Simulation summary

Crystal	Space group	System	Functional	Mean atomic volume [A^3/atom]
Na2PdCl6	R-3, rhombohedral	-	r²SCAN+D3(BJ)	22.6
RhAgNiAl5	P3m1, trigonal	P = 4 GPa	r2SCAN	14.7
Pt3O8	R-3, rhombohedral	-	r2SCAN	10.7
Y2C3N6	R-3c, rhombohedral	(0001) plane strained biaxially by +3.6%	PET-OMat-S (machine-learned potential)	17.4